crystal  symmetry  system  theory  remark  result
orthorhombic molybdenum monocarbide (MoC)  Cmcm  -  r²SCAN  -  atomic volume 11.3 Å^3/atom
Nb2AlSiGe  Imm2  -  PET-OMat-S (machine-learned potential)  -  Voigt–Reuss–Hill shear modulus 83.08 GPa; E_Hill 209.7 GPa; νH 0.262; polycrystalline longitudinal sound velocity 6.340 km/s; S-wave velocity of the polycrystalline material 3.601 km/s; Debye temperature (elastic) 470.6 K
CaLaIrCu  Amm2  -  r²SCAN  without LO-TO splitting  highest phonon wavenumber at q = 0 (without LO–TO splitting) 184 cm⁻¹
InGaS2Se  Cmc21  -2.25% uniaxial strain along [010]  LDA  -  lowest optical-branch frequency at the BZ center (negative for an imaginary mode) 41.19 cm⁻¹
rhombohedral CdSiCl6  R-3  -  PET-MAD-S 1.6+D3(BJ) (machine-learned potential)  -  Voigt–Reuss–Hill shear modulus 21.09 GPa; E_Hill 53.67 GPa; C11 64.20 GPa; C12 20.59 GPa; C13 26.25 GPa; C33 82.93 GPa
tetragonal TiAuIn2 intermetallic  P4/mmm  -2.4% uniaxial strain parallel to [001]  r²SCAN  -  atomic volume 19.0 Å^3/atom
monoclinic tetraarsenic pentasulfide (As4S5)  P21  with the lattice vectors of P4S5  DD-RSH-CAM  -  computed minimum vertical band gap 2.706 eV
tetragonal VIr2Zn intermetallic  P4/mmm  (001) biaxial strain, ε = +1%  PBEsol  -  atomic volume 13.6 Å^3/atom
orthorhombic Al3BP4  Pmm2  -  PET-MAD-S 1.6 (machine-learned potential)  -  E_form -0.51 eV per atom
monoclinic nickel silicide (Ni5Si)  C2/m  -  HSE06  -  computed electronic band gap 0.00 eV
tetragonal HfTiMoPd intermetallic  P4mm  -  rSCAN  doubtful: it includes the strain energy of another functional's geometry  E_form -0.45 eV per atom
orthorhombic ordered ScAl0.5Ga0.5  Amm2  -  r²SCAN  -  DOS near EF (about ±0.4 eV) 0.832 states/eV per atom; largest normal-mode wavenumber at the simulation cell's Brillouin-zone center 337.5 cm⁻¹
SrCa3S4  P4/mmm  +1.5% uniaxial strain along [110], other dimensions held  PBEsol  -  E(ε) − E(0) 2.062 meV atom⁻¹; σ (uniaxial, tension positive) 1.816 GPa
monoclinic In2Ga2PSbAs2  Pm  -  r²SCAN  -  lowest optical-branch frequency at the BZ center (negative for an imaginary mode) 54.11 cm⁻¹
tetragonal AlSi5Mo2Ru4  I4/mmm  -  HSE06  -  E_form -0.60 eV per atom
tetragonal Li4IrCu intermetallic  I422  -  PBEsol  -  DOS near EF (about ±0.2 eV) 0.286 states/eV per atom; C11 38.99 GPa; C12 43.58 GPa; C13 26.13 GPa; C33 170.8 GPa; C44 21.98 GPa
rhombohedral sodium zinc arsenide (Na4ZnAs2)  R-3m  (0001) in-plane biaxial strain of -2.4%, no out-of-plane cell relaxation  r²SCAN  -  E(ε) − E(0) 5.947 meV atom⁻¹; average in-plane stress (tensile positive) -1.572 GPa
tetragonal zirconium gallium selenide (ZrGaSe)  P4/nmm  -  PBEsol  -  atomic volume 18.7 Å^3/atom
triclinic Hg2AsI2  P-1  -  rev-vdW-DF2  -  computed electronic band gap 1.53 eV
Ga5As4Sb  Imm2  -  PBEsol  -  lowest optical-branch frequency at the BZ center (negative for an imaginary mode) 52.20 cm⁻¹
cubic barium ruthenium aluminum oxide (Ba2RuAlO6)  Fm-3m  -  PBEsol  not the ground state  computed electronic band gap 0.00 eV
Ti4S2Se5Te  P3m1  -  r²SCAN+rVV10  -  atomic volume 22.0 Å^3/atom
orthorhombic cesium rubidium lead chloride (CsRbPb2Cl6)  Pmn21  with the lattice vectors of CsRbPb2Br6  HSE06  -  computed electronic band gap 4.19 eV
Rb3ClBr2  Immm  -  r²SCAN  -  largest normal-mode wavenumber at the simulation cell's Brillouin-zone center 123.2 cm⁻¹
In5Ga2As3P4  R3m  -  PET-MAD-S 1.6 (machine-learned potential)  -  lowest optical-branch frequency at the BZ center (negative for an imaginary mode) 28.63 cm⁻¹; average lattice thermal conductivity at 300 K 18.14 W/m·K; κL (⊥ c, 300 K) 19.57 W/m·K; c-axis lattice thermal conductivity at 300 K 15.28 W/m·K; average lattice thermal conductivity of the isotopically pure crystal at 300 K 18.24 W/m·K
monoclinic Sr2PdIn3 intermetallic  Cm  -  PET-OMat-S (machine-learned potential)  -  Voigt–Reuss–Hill shear modulus 15.60 GPa; E_Hill 41.44 GPa; νH 0.328; polycrystalline longitudinal sound velocity 3.160 km/s; S-wave velocity of the polycrystalline material 1.599 km/s; Debye temperature (elastic) 174.9 K
orthorhombic NbMoAl intermetallic  Imma  -  PBEsol  without LO-TO splitting  highest phonon wavenumber at q = 0 (without LO–TO splitting) 514 cm⁻¹
Sc3CoAl4  Im-3m  -  r²SCAN  -  DOS near EF (about ±0.4 eV) 0.777 states/eV per atom; spin polarization ratio near the Fermi energy -35.90 %; maximum site-projected spin moment 1.923 μB
tetragonal lanthanum palladium gallium silicide (LaPdGa2Si)  I4mm  -  PET-MAD-S 1.6 (machine-learned potential)  -  atomic volume 19.3 Å^3/atom
PtAu5  C2/m  at 4 GPa  PET-MAD-S 1.6 (machine-learned potential)  -  lowest optical-branch frequency at the BZ center (negative for an imaginary mode) 59.84 cm⁻¹
hexagonal ordered Cu3Sn0.5Ge0.5  P-6m2  -  SevenNet-0 (machine-learned potential)  -  E_form 0.01 eV per atom
monoclinic Na4AuBr2Cl  P2/m  -  PBEsol  -  me* 0.34 m_0